First-principles data

PET-OMat-S (machine-learned potential) run on Ti3WAl2 in P4/mmm, Cr substituting for W, 1 in 4 finished: ΔE_sub = 0.3 eV
WC run on tetragonal SiS2 in I-42d, Bi substituting for Si, 1 in 16 (remark: doubtful: it includes the strain energy of another functional's geometry) finished: ΔE_sub = 2.6 eV
r²SCAN run on Sc4Ir7Ge6 in Im-3m, no. 229, zinc replacing germanium, sublattice concentration 1/12 finished: ΔE_sub = 1.0 eV
r²SCAN+rVV10 run on La5Ir2O12 in C2/m, no. 12, ruthenium replacing iridium, sublattice concentration 1/4 (remark: doubtful: it includes the strain energy of another functional's geometry) finished: ΔE_sub = -1.4 eV
r²SCAN+rVV10 run on MgCu2SiSe4 in Pmn2_1, no. 31, sulfur replacing selenium (site 1 of 3), sublattice concentration 1/16 (remark: doubtful: it includes the strain energy of another functional's geometry) finished: ΔE_sub = -0.5 eV
SevenNet-0 (machine-learned potential) run on La5Rh2Au in Fmmm, no. 69, palladium replacing rhodium, sublattice concentration 1/8 finished: ΔE_sub = 0.1 eV
r²SCAN run on Mg13Ag2 in P-1, no. 2, gold replacing silver, sublattice concentration 1/6 finished: ΔE_sub = -1.0 eV
r²SCAN+D3(BJ)-ATM run on Y2RhSi3 in P6_3/mmc, no. 194, hafnium replacing yttrium (next to 12 Si), sublattice concentration 1/8 finished: ΔE_sub = 1.1 eV
OFR2 run on V2AlC MAX phase in P63/mmc, Sb substituting for Al, 1 in 8 (remark: doubtful: it includes the strain energy of another functional's geometry) finished: ΔE_sub = 0.9 eV
SOGGA run on ordered Hf0.5Ti4.5Ge3 in P312, no. 149, aluminum replacing germanium, sublattice concentration 1/12 (remark: doubtful: it includes the strain energy of another functional's geometry) finished: ΔE_sub = 1.4 eV
HSE06 run on AgCu2 in Fd-3m, no. 227, gold replacing silver, sublattice concentration 1/8 (remark: doubtful: it includes the strain energy of another functional's geometry) finished: ΔE_sub = -0.2 eV
SOGGA11 run on Sc5P4O in I4, no. 79, lanthanum replacing scandium (13-fold site), sublattice concentration 1/15 (remark: doubtful: it includes the strain energy of another functional's geometry) finished: ΔE_sub = 0.3 eV
vdW-DF2 run on Cs2ScCl5 in P4/mmm, no. 123, hafnium replacing scandium, sublattice concentration 1/4 (remark: doubtful: it includes the strain energy of another functional's geometry) finished: ΔE_sub = 2.4 eV
GGA-PBEsol run on W3Al in Pm-3n, In substituting for Al, 1 in 8 finished: ΔE_sub = 1.7 eV
HSE06 run on geikielite (MgTiO3) in R-3, Na substituting for Mg, 1 in 8 (remark: doubtful: it includes the strain energy of another functional's geometry) finished: ΔE_sub = 5.4 eV
HSE06 run on Ba3In2O5Se in P4/mmm, Bi substituting for Se, 1 in 4 (remark: doubtful: it includes the strain energy of another functional's geometry) finished: ΔE_sub = 3.3 eV
GGA-PBEsol run on Cr4AuGeC2 in P-6m2, Mo substituting for Cr (site 2 of 2), 1 in 16 finished: ΔE_sub = 0.1 eV
rev-vdW-DF2 run on Sr2MgRh4As3 in C222, no. 21, gold replacing rhodium (site 2 of 3), sublattice concentration 1/12 (remark: doubtful: it includes the strain energy of another functional's geometry) finished: ΔE_sub = 0.8 eV
GGA-PBEsol run on BeLa3LuS7 in P6_3, no. 173, antimony replacing sulfur (site 1 of 3), sublattice concentration 1/14 finished: ΔE_sub = 3.7 eV
GGA-PBEsol run on Ag3PSe4 in Pmn2_1, no. 31, niobium replacing silver (site 2 of 2), sublattice concentration 1/12 finished: ΔE_sub = 0.1 eV
HSE06 run on Hf5Si3 in P-31m, no. 162, barium replacing hafnium (15-fold site), sublattice concentration 1/30 finished: ΔE_sub = 4.1 eV
r²SCAN run on SrLaAuGe in F-43m, no. 216, antimony replacing germanium, sublattice concentration 1/8 finished: ΔE_sub = -0.8 eV
GGA-PBEsol run on FrTlCl3 in Fm-3m, no. 225, gallium replacing thallium (site 1 of 2), sublattice concentration 1/8 finished: ΔE_sub = -1.4 eV
HSE06 run on 3R-ScCuO2, boron replacing copper, sublattice concentration 1/13 (remark: doubtful: it includes the strain energy of another functional's geometry) finished: ΔE_sub = 3.9 eV
rMS-RPBEl run on WC-type zirconium monotelluride, calcium replacing zirconium, sublattice concentration 1/18 (remark: doubtful: it includes the strain energy of another functional's geometry) finished: ΔE_sub = 0.3 eV
GGA-PBEsol run on ZrSnS2Te2, antimony replacing sulfur (next to 2 Sn and 1 Zr) in a sheet, sublattice concentration 1/12 finished: ΔE_sub = 1.8 eV
LDA run on NaCaVO4 in Cmcm, no. 63, molybdenum replacing vanadium, sublattice concentration 1/4 (remark: doubtful: it includes the strain energy of another functional's geometry) finished: ΔE_sub = 3.5 eV
GGA-PBEsol run on CoAuSn6 in R-3, Ni substituting for Co, 1 in 4 finished: ΔE_sub = -0.5 eV
HSE06 run on MoNi2Si2 in P4/mbm, no. 127, zinc replacing silicon, sublattice concentration 1/12 finished: ΔE_sub = 1.3 eV
HSE06 run on BaMg2Ge2 in I4/mmm, no. 139, lead replacing magnesium, sublattice concentration 1/10 finished: ΔE_sub = 1.2 eV
PET-OMat-S (machine-learned potential) run on cubic scandium mononitride, yttrium replacing scandium, sublattice concentration 1/27 finished: ΔE_sub = 0.9 eV
MACE-MPA-0 (machine-learned potential) run on In3GaAl4P8 in P3m1, no. 156, zinc replacing gallium, sublattice concentration 1/4 finished: ΔE_sub = 0.3 eV